Within LAK + Landauer transport, the W-doped Σ5 (001) twist grain boundary of fcc Rh (occupying Rh lattice sites, 1.38 solutes per nm²) (remark: the same calculation in r2SCAN missed its lab check on pure metals' clean boundaries; may not be converged) is found to have a specific resistance added to the clean boundary's of 0.039 fΩ m², a specific resistance of 0.414 fΩ m², a mean electron reflection probability of 49.9 % and a Landauer conductance per area of 1.203 ×10¹⁵ S/m². Within r2SCAN + Landauer transport, F at the Σ7 (0001) twist grain boundary in hcp Ru (substituting for Ru, 0.75 solute atoms per nm²) (remark: this method missed its lab check on pure metals' clean boundaries; may not be converged) is found to have a specific resistance added to the clean boundary's of -0.005 fΩ m², a specific resistance of 0.622 fΩ m², a mean electron reflection probability of 51.2 % and a Landauer conductance per area of 0.8229 ×10¹⁵ S/m². Mg at the Σ5 symmetric tilt GB in bcc W with boundary plane (310) and tilt axis [001] (occupying W lattice sites, 1.26 solutes per nm²) was studied in LAK + Landauer transport (remark: the same calculation in r2SCAN missed its lab check on pure metals' clean boundaries; may not be converged), where its specific resistance added to the clean boundary's equals 0.31 fΩ m², its specific resistance equals 1.60 fΩ m², its mean electron reflection probability equals 55.0 % and its Landauer conductance per area equals 0.3442 ×10¹⁵ S/m². Sn substituting for Cu at the Σ5 (310)[001] symmetric tilt grain boundary in θ-CuAl2 (2.2 solute atoms per nm²) was studied in LAK + Landauer transport (remark: the same calculation in r2SCAN missed its lab check on pure metals' clean boundaries; may include another fault beside the boundary; the solute changed the boundary's structure; may not be converged), where its specific resistance added to the clean boundary's equals 0.157 fΩ m², its specific resistance equals 0.681 fΩ m², its mean electron reflection probability equals 38.2 % and its Landauer conductance per area equals 0.5612 ×10¹⁵ S/m². Within PBEsol + Landauer transport, the C54 TiSi2 (113) twin boundary with Zn substituting for Ti (1.4 at./nm² of solute, a < b < c) (remark: the same calculation in r2SCAN missed its lab check on pure metals' clean boundaries; may not be converged) is found to have a specific resistance added to the clean boundary's of 0.23 fΩ m², a specific resistance of 1.89 fΩ m², a mean electron reflection probability of 53.1 % and a Landauer conductance per area of 0.2814 ×10¹⁵ S/m². Within PBEsol + Landauer transport, the Σ9 (221) symmetric tilt grain boundary about the [1-10] axis in CsCl-type NiAl with W in place of Al (solute coverage 1.35 atoms/nm²) (remark: the same calculation in r2SCAN missed its lab check on pure metals' clean boundaries; a lower structure may exist; may not be converged) is found to have a specific resistance added to the clean boundary's of 0.1 fΩ m², a specific resistance of 1.16 fΩ m², a mean electron reflection probability of 55.4 % and a Landauer conductance per area of 0.4754 ×10¹⁵ S/m². Ni solute at the bcc Mo Σ17(530)[001] STGB (occupying Mo lattice sites, 3.46 solutes per nm²) was studied in r2SCAN + Landauer transport (remark: this method missed its lab check on pure metals' clean boundaries; may not be converged), where its specific resistance added to the clean boundary's equals -0.079 fΩ m², its specific resistance equals 0.781 fΩ m², its mean electron reflection probability equals 48.4 % and its Landauer conductance per area equals 0.6191 ×10¹⁵ S/m². Within PBEsol + Landauer transport, W at the Σ3 (111)[1-10] symmetric tilt grain boundary (coherent twin) in fcc Ir (substituting for Ir, 3.12 solute atoms per nm²) (remark: the same calculation in r2SCAN missed its lab check on pure metals' clean boundaries; may not be converged) is found to have a specific resistance added to the clean boundary's of 0.179 fΩ m², a specific resistance of 0.275 fΩ m², a mean electron reflection probability of 34.4 % and a Landauer conductance per area of 1.251 ×10¹⁵ S/m². substitutional Ta on the Sc sublattice at the Σ3 (112)[1-10] symmetric tilt boundary in L12 Al3Sc (solute coverage 1.22 atoms/nm²) was studied in PBEsol + Landauer transport (remark: the same calculation in r2SCAN missed its lab check on pure metals' clean boundaries; may not be converged), where its specific resistance added to the clean boundary's equals 0.070 fΩ m², its specific resistance equals 1.80 fΩ m², its mean electron reflection probability equals 50.5 % and its Landauer conductance per area equals 0.2797 ×10¹⁵ S/m². P_Al at the Σ7 (321)[-111] STGB in CsCl-type RuAl (solute coverage 3.0 atoms/nm²) was studied in PBEsol + Landauer transport (remark: the same calculation in r2SCAN missed its lab check on pure metals' clean boundaries; may not be converged), where its specific resistance added to the clean boundary's equals -0.080 fΩ m², its specific resistance equals 0.993 fΩ m², its mean electron reflection probability equals 57.6 % and its Landauer conductance per area equals 0.5801 ×10¹⁵ S/m². Ti at the Σ5 [001] symmetric tilt grain boundary with (210) boundary plane in fcc Al (occupying Al lattice sites, 2.8 solutes per nm²) was studied in PBEsol + Landauer transport (remark: the same calculation in r2SCAN missed its lab check on pure metals' clean boundaries; may not be converged), where its specific resistance added to the clean boundary's equals 0.26 fΩ m², its specific resistance equals 0.646 fΩ m², its mean electron reflection probability equals 49.0 % and its Landauer conductance per area equals 0.7597 ×10¹⁵ S/m². Cu substituting for Si at the (011) twin boundary in MnP-type NiSi (3.01 solute atoms per nm²) was studied in r2SCAN + Landauer transport (remark: this method missed its lab check on pure metals' clean boundaries; the solute hardly binds there; the solute's site lies off the boundary plane; may not be converged), where its specific resistance added to the clean boundary's equals 0.58 fΩ m², its specific resistance equals 2.42 fΩ m², its mean electron reflection probability equals 57.6 % and its Landauer conductance per area equals 0.2387 ×10¹⁵ S/m².